Computed values

formula & space group & case & functional & remark & result \\
\hline
amorphous InGaZnO4 (cooled at 3 K/ps) & - & O atom (bonded to 1 In, 1 Ga and 1 Zn; to 1 In, 1 Ga and 2 Zn without the defect; 2.36 Å from the defect) at an O vacancy holding two H (charge 0; as two H on metals; the missing O was bonded to 1 In, 1 Ga and 2 Zn; nearest metals Ga at 1.9 Å, Zn at 2.2 Å, In at 2.4 Å, Zn at 2.5 Å and Ga at 3.5 Å) & r²SCAN & such values missed their lab check; a learned potential made the glass & nuclear quadrupole coupling constant C_Q of ¹⁷O -2.68 MHz; η (EFG) 0.64 \\
gas-phase reaction RuCpCl(CO)2 → RuCl(CO)2 + Cp & - & - & a collision-limit estimate on r2SCAN-D4//PBE0-D3(BJ) & not checked against measurements & log10(k∞,max/s⁻¹) at 200 °C -13.9; log10(k∞,max/s⁻¹) at 300 °C -7.8; log10(k∞,max/s⁻¹) at 400 °C -3.6 \\
Sc₃As₂ & Pnma & relaxed using the r2SCAN functional, b the shortest axis and c the longest & LAK + Boltzmann transport with a constant mean free path & the same calculation in r2SCAN missed its lab check; the mean Hall coefficient's sign depends on the scattering that is assumed; so anisotropic that a polycrystal's value can lie far from the mean & ordinary RH at 295 K (H ∥ a, low-field limit, negative if electron-like) -3.06 ×10⁻¹⁰ m³/C; ordinary Hall coefficient for B ∥ b and ωcτ ≪ 1 at 295 K (RH < 0 for electrons) 5.94 ×10⁻¹⁰ m³/C; ordinary part of the weak-field Hall coefficient at 295 K for H//c (RH < 0 if electron-like) -4.62 ×10⁻¹⁰ m³/C; direction-averaged initial slope dρ_H/dB of the ordinary Hall resistivity at 295 K (negative if electron-like) -0.578 ×10⁻¹⁰ m³/C \\
tetragonal PbTiO₃(001) film (space group P4mm) between two short-circuited SrO-terminated SrRuO₃(001) electrodes & - & 25 cation planes thick, ending in TiO2, cubic perovskite SrRuO3 strained to fit the film, abrupt single-domain model, planes counted from the interface that the polarization points away from & r2SCAN+rVV10 & not checked against measurements & N(EF) in cation plane 19 0.00014 per eV per cation; N(EF) in cation plane 20 0.00025 per eV per cation; N(EF) in cation plane 21 0.020 per eV per cation; N(EF) in cation plane 22 0.0016 per eV per cation; N(EF) in cation plane 23 0.22 per eV per cation; N(EF) in cation plane 24 0.0034 per eV per cation \\
gaseous BMeCl & - & name: chloro(methyl)boron & ωB97M-V//ωB97X-D3(BJ) & - & contribution of boron 2p atomic orbitals to the molecular orbital holding the excess electron in the relaxed anion 40 %; contribution of boron 2s atomic orbitals to the molecular orbital holding the excess electron in the relaxed anion 31 %; contribution of chlorine 3p atomic orbitals to the molecular orbital holding the excess electron in the relaxed anion 8 %; contribution of hydrogen 1s atomic orbitals to the molecular orbital holding the excess electron in the relaxed anion 5 %; fraction of the relaxed anion's excess-electron orbital outside the occupied free-atom shells 11 %; RMS orbital radius of the additional electron in the relaxed negative ion 1.9 Å \\
clean (001) surface of monoclinic HfO₂ & - & ordered monolayer of the thiol C8H18S (R-SH → RS* + H*, R = octyl, H* on a surface anion) & optB88-vdW on rev-vdW-DF2 geometries & this kind of calculation missed its lab check; at one density or more, includes a rearrangement of the surface & surface density that minimises the energy per molecule, of the two values 2.53 and 3.79 2.53 molecules/nm² \\
the gas-phase dissociative electron attachment e⁻ + SiF → Si + F⁻ & - & - & CCSD(T)//ωB97X-D3(BJ) & not checked against measurements & reaction threshold energy from thermochemistry at 0 K 2.70 eV \\
first saddle point on the pathway for aqueous-phase Si–N cleavage by HF in a SiF₃–NH₂ cluster representing silicon nitride & - & 3 further explicit waters, etchant at 1 mol/L, associative path; at this point: Si-F forms and 2 H transfers & ωB97M-V/SMD//B3LYP-D4 & - & Wiberg bond order between the central Si and the leaving N 0.84; IAO atomic charge at the Si centre 2.05 e; net atomic charge of the leaving N from IAO population analysis -1.04 e; Wiberg bond index (WBI) for the incipient Si–F bond 0.15 \\
(101) face of alpha-cristobalite SiO₂ carrying 4.9 hydroxyls per square nanometre as single silanols & - & Cl atom (in Cl2HHfO2; bonded to Hf; one of 2 alike) of the adsorbed product of the step O-HfCl3* + H2O2 → O-HfCl2(OOH)* + HCl (earlier: HfCl4 binds at O-H and loses Cl as HCl), adsorbed at a surface density of 0.61 × 10¹⁴ per cm² & r2SCAN+rVV10 & the product may have lower forms & bond distance R(Cl–Hf) 2.35 Å; height along the surface normal, measured from the adsorbate-free slab's topmost heavy atom 3.0 Å \\
zircon (ZrSiO₄) & - & Cuᵢ defect & DD-RSH-CAM & a lower state may be missing; the carriers may be the host's own; this method missed its lab check on levels & zero-phonon line for hole capture in charge state +1 4.09 eV; lattice relaxation energy for hole capture by the +1 charge state 1.67 eV; mean phonon energy Eph for capture of a hole by the +1 charge state 65 meV; ΔEb (classical, nonradiative hole capture, q = +1) 0.88 eV; peak photon energy emitted if hole capture by the +1 charge state is radiative 2.42 eV; FWHM at 300 K of the luminescence from hole capture by a centre of charge +1 0.84 eV \\
second transition state in the aqueous cleavage of the Si-O bond of Si(OSi(OH)3)(OH)2-OSi(OH)3 (a cluster model of SiO2) by water & - & 3 further explicit waters, in pure water, associative path; at this point: H transfer & B3LYP-D4/C-PCM & - & Si–O_LG distance (LG: leaving group) 1.900 Å; imaginary frequency magnitude 557 cm^-1 \\
Si-I & - & Sb(Si)–Hᵢ center, total spin moment of 0 μB in the +2 charge state and 1 μB in the +1 charge state & r²SCAN & one charge is never the lowest (negative U); the pair isn't bound at some charges; such values missed their lab check & luminescence band width at 0 K for capture of an electron by the defect with charge +2 0.08 eV; FWHM at 0 K of the luminescence from hole capture by a centre of charge +1 0.08 eV \\
AlIr & Pm3̄m & free-standing (100) slab, 3.14 nm thick,, 21 atomic planes, both outermost planes Al, [010] transport at 300 K & RPBE on rescaled r2SCAN geometries & not checked against measurements & ballistic conductance normalised to width 16.0 G₀/nm; Sharvin conductance per unit area 0.389 ×10¹⁵ S/m²; ballistic conductance per unit area relative to bulk 1.13; bulk-normalized conductivity (CRTA, same τ as bulk) 0.953; relative contribution of the majority spin channel to the total ballistic conductance 56 % \\
uncovered Mo(110) compared with a SiOCH surrogate, methylated amorphous SiO₂ carrying 2.8 Si-bound CH₃ and 1.4 OH per nm² & - & initial uptake of MoCl5 after the inhibitor pyridine (100 Pa; a layer with a one-molecule gap in each cell wherever it stays), precursor pressure at the surface 10 Pa & transition-state theory on rev-vdW-DF2//r2SCAN+rVV10 (no better than guessing on published processes) & this method missed its lab check on sticking probabilities; first steps on ideal surfaces, not a film's selectivity; one patch of a glass that a learned potential made; the slab may have a lower form; this approach missed its lab check on selectivity; uptake on Mo(110) may be too high & log10 of the uptake rate ratio of Mo(110) to SiOCH at 250 °C 4.2; log10 of the uptake rate ratio of Mo(110) to SiOCH at 400 °C 4.2 \\
the gas-phase dissociative ionization e⁻ + BH2(iPr) → BH2⁺ + iPr + 2 e⁻ & - & - & ωB97M-V//ωB97X-D3(BJ) & not checked against measurements & reaction threshold energy from thermochemistry at 0 K 12.38 eV \\
single nitrogen vacancy near the interface of fully strained Al₀.₂₅Ga₀.₇₅N on (0001)-oriented GaN & - & interface 1: Ga-polar GaN(0001) in contact with Al₀.₂₅Ga₀.₇₅N, site 1.0 Å into Al₀.₂₅Ga₀.₇₅N with 4 Ga neighbours & HSE06 & one site in one model; this method missed its lab check & trap energy ET − Ev in GaN band-edge reference, vertical transition +1 → 0 3.76 eV; E_relax after vertical transition (+1 → 0) 0.62 eV; trap energy ET − Ev in GaN band-edge reference, vertical transition 0 → +1 2.31 eV; E_relax after vertical transition (0 → +1) 0.83 eV; mass-weighted displacement ΔQ between charge states +1 and 0 3.2 amu^½ Å \\
an isolated pair of neutral Y and Cd atoms & - & lowest electronic state found, spin-unrestricted & scalar-relativistic r2SCAN & - & difference between the numbers of majority- and minority-spin electrons at 2.2 Å 3; difference between the numbers of majority- and minority-spin electrons at 2.4 Å 3; difference between the numbers of majority- and minority-spin electrons at 2.6 Å 3 \\
free-standing (1̄11) slab of monoclinic (P21/c) Hf₀.₅Zr₀.₅O₂ with 5 cation layers & - & alternating Hf/Zr atomic layers, clean surfaces & LDA on r2SCAN+rVV10 geometries & not checked against measurements & surface energy σ (mean of both faces) 1.34 J m⁻²; total energy relative to the bulk m-phase (P21/c) 368.2 meV per cation; magnitude of the vacuum-level offset between the two faces 0.00 eV \\
SiI₃CH₃ on the Si-terminated (101̄2) surface of TaSi₂ & - & - & RPBE//rev-vdW-DF2 & the same calculation in rev-vdW-DF2 missed its lab check & binding energy to the surface (negative if bound) 0.47 eV; E_form using CH₄, SiH₄, HI and H₂ gases as references -1.12 eV \\
a-Al₂O₃ with an OH site density of 7.2 sites/nm² & - & trimethoxy(phenyl)silane adsorbed, 2.22 nm² of surface per supercell & transition-state theory on ωB97M-V//r2SCAN+rVV10 & not checked against measurements; one patch of a glass that a learned potential made; the slab has a lower form & Arrhenius activation energy of molecular desorption at 250 °C 1.66 eV; 150 °C rate constant for desorption as the intact molecule, as log10(k/s⁻¹) 1.1; 250 °C rate constant for desorption as the intact molecule, as log10(k/s⁻¹) 4.9; 350 °C rate constant for desorption as the intact molecule, as log10(k/s⁻¹) 7.5; 450 °C rate constant for desorption as the intact molecule, as log10(k/s⁻¹) 9.3 \\
bare Ru(0001) slab & - & surface Ru atom (bonded to H and 9 Ru; level with the adsorbate-free surface's top heavy atom; one of 6 alike) beside the adsorbed product of the step SiH3* → SiH2* + H* (earlier: SiH4 dissociates at its bond to H), adsorbed at a surface density of 0.99 × 10¹⁴ per cm² & r2SCAN+rVV10 & the product may have lower forms & bond distance R(Ru–H) 1.95 Å; shortest Ru–Ru bond length 2.58 Å; largest bond length d(Ru–Ru) 2.72 Å \\
free pair of neutral beryllium and gallium atoms & - & pair energy minus the sum of the isolated-atom energies, lowest state found & scalar-relativistic Hartree-Fock & not checked against measurements & E_int at R = 0.1 Å 8755.1 eV; E_int at R = 0.125 Å 6091.5 eV; E_int at R = 0.15 Å 4422.4 eV; E_int at R = 0.2 Å 2516.2 eV; E_int at R = 0.25 Å 1547.4 eV; E_int at R = 0.3 Å 1018.0 eV \\
reactant-side complex (gas-phase protolysis, TaBr₅ + CH₃OH → Ta(CH₃O)Br₄ + HBr) & - & S = 0 & r2SCAN-D4//ωB97X-D3(BJ) & not checked against measurements & ΔH_298 with respect to the isolated reactants -79.3 kJ mol⁻¹ \\
gas-phase reaction TaF4(NHtBu) → TaF4(NH2) + Me2C=CH2 & - & - & ωB97M-V//PBE0-D3(BJ) & not checked against measurements & enthalpy change of the reaction at 298 K 64.8 kJ mol⁻¹; G(products) − G(reactants) at 298 K and 1 bar 11 kJ mol⁻¹; G(products) − G(reactants) at 500 K and 1 bar -27 kJ mol⁻¹; G(products) − G(reactants) at 700 K and 1 bar -66 kJ mol⁻¹ \\